Formula, Space group, Case, Method, Result
tetragonal BeSnP2, "I-42d, no. 122", N interstitial (N_i), "the study of a defect (r2SCAN, against HSE06's band edges)", "defect formation energy for a midgap Fermi level, minimized over the allowed atomic chemical potentials 3.17 eV; formation energy of the interstitial with the Fermi level at midgap, referenced to the pure element 1.53 eV"
Cu2MgSiS4, Pmn21, interstitial N, "the study of a defect (r2SCAN, against HSE06's band edges)", "defect formation energy for a midgap Fermi level, minimized over the allowed atomic chemical potentials 3.11 eV; formation energy of the interstitial with the Fermi level at midgap, referenced to the pure element 1.52 eV"
monoclinic Sn3GeO5, "P21, no. 4", substitutional Ga impurity at the Ge site (Ga_Ge), "the study of a defect (r2SCAN, against HSE06's band edges, with one trapped carrier's self-interaction removed)", "defect formation energy for a midgap Fermi level, minimized over the allowed atomic chemical potentials -0.16 eV"
cubic ZnBe3Se4, "P-43m, no. 215", substitutional Bi impurity at the Se site (Bi_Se), "the study of a defect (r2SCAN, against HSE06's band edges)", "defect formation energy for a midgap Fermi level, minimized over the allowed atomic chemical potentials 2.23 eV"
monoclinic Zn3Mo2O9, "P21/m, no. 11", Fe interstitial (Fe_i), "the study of a defect (r2SCAN, against HSE06's band edges)", "defect formation energy for a midgap Fermi level, minimized over the allowed atomic chemical potentials 1.57 eV; formation energy of the interstitial with the Fermi level at midgap, referenced to the pure element 0.59 eV"
orthorhombic TiSnO4, "Cmmm, no. 65", substitutional Ga impurity at the Ti site (Ga_Ti), "the study of a defect (r2SCAN, against HSE06's band edges, with one trapped carrier's self-interaction removed)", "defect formation energy for a midgap Fermi level, minimized over the allowed atomic chemical potentials 0.75 eV"
cubic Y3Ga5O12 (YGG), "Ia-3d, no. 230", Ag interstitial (Ag_i), "the study of a defect (r2SCAN, against HSE06's band edges)", "defect formation energy for a midgap Fermi level, minimized over the allowed atomic chemical potentials 4.95 eV; formation energy of the interstitial with the Fermi level at midgap, referenced to the pure element 4.95 eV"
cubic ordered Sr0.75Ca0.25O, "Pm-3m, no. 221", Se interstitial (Se_i), "the study of a defect (r2SCAN, against HSE06's band edges)", "defect formation energy for a midgap Fermi level, minimized over the allowed atomic chemical potentials 4.38 eV; formation energy of the interstitial with the Fermi level at midgap, referenced to the pure element 3.74 eV"
rhombohedral Sr2Zr7O16, "R-3, no. 148", F interstitial (F_i), "the study of a defect (r2SCAN, against HSE06's band edges)", "defect formation energy for a midgap Fermi level, minimized over the allowed atomic chemical potentials 1.18 eV; formation energy of the interstitial with the Fermi level at midgap, referenced to the pure element -2.33 eV"
SiB3, Imma, interstitial F, "the study of a defect (r2SCAN, against HSE06's band edges)", "defect formation energy for a midgap Fermi level, minimized over the allowed atomic chemical potentials 2.04 eV; formation energy of the interstitial with the Fermi level at midgap, referenced to the pure element -2.14 eV"
2H-carborundum, -, substitutional Be impurity at the Si site (Be_Si), "the study of a defect (r2SCAN, against HSE06's band edges)", "defect formation energy for a midgap Fermi level, minimized over the allowed atomic chemical potentials 2.48 eV"
S4N2, P42nm, C on N's site, "the study of a defect (r2SCAN+rVV10, against HSE06's band edges)", "defect formation energy for a midgap Fermi level, minimized over the allowed atomic chemical potentials 0.22 eV"